Calculated properties

[MACE-MPA-0 (machine-learned potential)] TiTaB2 (P4/mmm): Hill-averaged shear modulus G_H = 145.4 GPa, E_Hill = 362.0 GPa, elastic stiffness constant C11 = 421.7 GPa, elastic stiffness constant C12 = 206.0 GPa, elastic stiffness constant C13 = 80.96 GPa, elastic stiffness constant C33 = 551.5 GPa
[WC] perovskite KMgF3 (Pm-3m), +1.6% biaxial strain in the (001) plane: calculated E_gap = 6.97 eV
[r²SCAN] rock-salt ZrC (Fm-3m), biaxially strained by +3% in the (001) plane, cell otherwise fixed: electron-phonon resistivity at 300 K = 25.4 micro-ohm cm; vs measured: unstrained ZrC (cubic (A1), Fm-3m): resistivity = 42 μΩ cm
[LDA] O3-type NaCoO2: elastic stiffness constant C33 = 245.7 GPa, elastic stiffness constant C44 = 87.98 GPa, VRH Poisson's ratio = 0.250, isotropic aggregate V_P = 7.593 km/s, speed of sound (shear waves, polycrystal) = 4.384 km/s, Debye temperature Θ_D from the average sound velocity = 698.8 K